First-principles data

crystal, symmetry, system, method, remark, result
GeS2 (germanium disulfide), Pc, "B substituting for Ge (B_{Ge}) (site 5 of 6), 1 in 12", mTASK, -, total spin moment m_s of the cell 1 Bohr magnetons; maximum site-projected spin moment 0.231 Bohr magnetons
I (iodine), P2/c, "neutral H in an interstitial position (H_{i}), 32-atom cell", LDA, -, total spin moment m_s of the cell 0.940 Bohr magnetons; maximum site-projected spin moment 0.135 Bohr magnetons
beta-tellurium trioxide, -, "Zr substituting for Te (Zr_{Te}), 1 in 8", vdW-DF-cx, -, total spin moment m_s of the cell 1.999 Bohr magnetons; maximum site-projected spin moment 0.118 Bohr magnetons
Ac2O3, P-3m1, "N substituting for O (6-fold site), 1 in 27", r2SCAN, -, total spin moment m_s of the cell 1 Bohr magnetons
kyanite (Al2SiO5), -, "In substituting for Si (In_{Si}) (site 1 of 2), 1 in 4", PBEsol, -, total spin moment m_s of the cell 1 Bohr magnetons; maximum site-projected spin moment 0.324 Bohr magnetons
2H-ScCuO2, P63/mmc, "V substituting for Cu, 5.56% V", r2SCAN, -, total spin moment m_s of the cell 2 Bohr magnetons; maximum site-projected spin moment 1.459 Bohr magnetons
WAlO4 (tungsten aluminum oxide), C2/m, "Fe substituting for Al (Fe_{Al}), 1 in 8", PBEsol+U, -, total spin moment m_s of the cell 3 Bohr magnetons; maximum site-projected spin moment 3.389 Bohr magnetons
Ca3SbBr3, Pm-3m, "Si substituting for Sb (Si_{Sb}), 1 in 4", PBEsol, "doubtful: the moment doesn't fit the electron count, so bands are partly filled on this k-mesh", total spin moment m_s of the cell 0.778 Bohr magnetons; maximum site-projected spin moment 0.272 Bohr magnetons